Compound & Symmetry & Case & Method & Surface energy [J/m²] \\
\hline
tetragonal magnesium acetylide(1 0 0) surface & #136 & 3.9 Å thick & HSE06 & 1.05 \\